Computed values

TiNb<sub>2</sub>SiC<sub>4</sub> in No. 156, neutral missing C atom (next to 4 Nb), 32-atom supercell, elemental reference states by PBEsol => formation energy 0.4 eV
rutile VO<sub>2</sub> (110) surface in No. 136, 6.4 Å thick layer by HSE06 => magnetic moment 0.3 μB per atom